| Crystal | Symmetry | Case | Theory | Remark | Surface energy per unit area [J m-2] |
|---|---|---|---|---|---|
| L12 ScGa3 | Pm-3m, no. 221 | (110)-oriented surface | r2SCAN | - | 1.1 |
| Mg2Ga4Sn | I4/mmm, no. 139 | (310)-oriented surface | r2SCAN | - | 0.7 |
| Cu5Si3 | P6_3/mcm, no. 193 | (11-20)-oriented surface | r2SCAN | perhaps lowered by a distortion | 0.5 |
| LaCuZnAs2 | P3m1 | (01-11) surface | r2SCAN | - | 0.5 |
| Li2TlAl | F-43m, no. 216 | (100)-oriented surface | r2SCAN | - | 0.7 |
| Y2InThN2 | P6_3/mmc, no. 194 | (10-12)-oriented surface | PBEsol | - | 1.4 |
| Sr3GeS2 | C2/m, no. 12 | (312)-oriented surface | r2SCAN+rVV10 | - | 0.8 |
| Ir2Al3 | I4/mmm | (110) surface | r2SCAN | - | 1.1 |
| ordered LaTa0.5Nb0.5ON2 | P1, no. 1 | (001)-oriented surface | r2SCAN | - | 1.5 |
| ZrTi3N3 | Cm, no. 8 | (201)-oriented surface | r2SCAN | - | 1.9 |
| SOF2 | Pmn2_1, no. 31 | (120)-oriented surface | r2SCAN+rVV10 | - | 0.1 |
| Zn3WN4 | Pmn2_1, no. 31 | (120)-oriented surface | r2SCAN | - | 1.1 |
| LiLu2Mg2AsS4 | C2/m | (101) surface | r2SCAN | - | 0.6 |
| Zr2OsPtSb2 | P-4m2, no. 115 | (113)-oriented surface | r2SCAN | - | 1.8 |
| ordered Cd0.5Zn0.5Al2O4 | F-43m, no. 216 | (110)-oriented surface | r2SCAN | - | 1.7 |
| Ba2MoO5 | P4mm, no. 99 | (111)-oriented surface | r2SCAN | - | 0.4 |
| AgZn3 | R-3m, no. 166 | (10-14)-oriented surface | r2SCAN | - | 0.6 |
| CoZn2Al6 | I4/mmm, no. 139 | (101)-oriented surface, nonmagnetic calculation | r2SCAN | - | 1.3 |
| Zn2AsI | I-42d | (102) surface | r2SCAN+rVV10 | - | 0.5 |
| Mg11Cu2Sb8 | P-1, no. 2 | (1-10)-oriented surface | r2SCAN | - | 0.5 |
| GeIrS | P2_1/c, no. 14 | (010)-oriented surface | r2SCAN+rVV10 | - | 1.7 |
| As2Te | P-3m1, no. 164 | (0001)-oriented surface | r2SCAN+rVV10 | - | 0.2 |
| GdMnFeO5 | Pbam | (100) surface | r2SCAN | - | 1.2 |
| Sn2Se3 | R-3, no. 148 | (01-15)-oriented surface | r2SCAN | perhaps lowered by a distortion | 0.2 |